First-principles data

| crystal | space group | functional | result |
|---|---|---|---|
| Ti3Zn4 | R-3 | r²SCAN | mean atoms-in-molecules (AIM) charge on Ti 1.09 e; mean atoms-in-molecules (AIM) charge on Zn -0.82 e |
| NPdRhSr₂ | P4/mmm, tetragonal | r²SCAN | mean atoms-in-molecules (AIM) charge on Sr 1.39 e; mean atoms-in-molecules (AIM) charge on Rh -0.22 e; mean atoms-in-molecules (AIM) charge on Pd -1.24 e; mean atoms-in-molecules (AIM) charge on N -1.31 e |
| O₄Ti₂V | Fdd2, orthorhombic | r²SCAN+U | mean atoms-in-molecules (AIM) charge on Ti 2.00 e; mean atoms-in-molecules (AIM) charge on V 1.52 e; mean atoms-in-molecules (AIM) charge on O -1.38 e |
| Mg8InGa5 | I-4 | r²SCAN | mean atoms-in-molecules (AIM) charge on Mg 1.45 e; mean atoms-in-molecules (AIM) charge on In -1.50 e; mean atoms-in-molecules (AIM) charge on Ga -2.02 e |
| B₂H₂In₂K₂O₁₈P₄ | P1̄, triclinic | r²SCAN | mean atoms-in-molecules (AIM) charge on K 0.89 e; mean atoms-in-molecules (AIM) charge on In 2.13 e; mean atoms-in-molecules (AIM) charge on H 0.62 e; mean atoms-in-molecules (AIM) charge on B 2.46 e; mean atoms-in-molecules (AIM) charge on P 3.89 e; mean atoms-in-molecules (AIM) charge on O -1.54 e |
| AlGe₂La₆ | Immm, orthorhombic | r²SCAN | mean atoms-in-molecules (AIM) charge on La 0.84 e; mean atoms-in-molecules (AIM) charge on Al -1.87 e; mean atoms-in-molecules (AIM) charge on Ge -1.58 e |
| Cl₁₂Mg₅Sn | C2/m, monoclinic | r²SCAN+rVV10 | mean atoms-in-molecules (AIM) charge on Mg 1.74 e; mean atoms-in-molecules (AIM) charge on Sn 1.32 e; mean atoms-in-molecules (AIM) charge on Cl -0.83 e |
| C₁₄H₃₂I₄P₂Se₂ | P1̄, triclinic | r²SCAN+rVV10 | mean atoms-in-molecules (AIM) charge on C -0.26 e; mean atoms-in-molecules (AIM) charge on H 0.04 e; mean atoms-in-molecules (AIM) charge on P 1.93 e; mean atoms-in-molecules (AIM) charge on Se -0.33 e; mean atoms-in-molecules (AIM) charge on I -0.18 e |
| In₂La₂Pd | C2/m, monoclinic | r²SCAN | mean atoms-in-molecules (AIM) charge on La 1.40 e; mean atoms-in-molecules (AIM) charge on Pd -1.21 e; mean atoms-in-molecules (AIM) charge on In -0.80 e |
| CdF₈HgNa₂ | P1̄, triclinic | r²SCAN | mean atoms-in-molecules (AIM) charge on Na 0.91 e; mean atoms-in-molecules (AIM) charge on Hg 1.68 e; mean atoms-in-molecules (AIM) charge on Cd 1.63 e; mean atoms-in-molecules (AIM) charge on F -0.64 e |
| GaSiV₆ | Pm3̄, cubic | r²SCAN | mean atoms-in-molecules (AIM) charge on V 0.44 e; mean atoms-in-molecules (AIM) charge on Ga -1.20 e; mean atoms-in-molecules (AIM) charge on Si -1.47 e |
| glaserite-type K₃O₈V₂Y | - | r²SCAN | mean atoms-in-molecules (AIM) charge on K 0.87 e; mean atoms-in-molecules (AIM) charge on Y 2.28 e; mean atoms-in-molecules (AIM) charge on V 2.24 e; mean atoms-in-molecules (AIM) charge on O -1.17 e |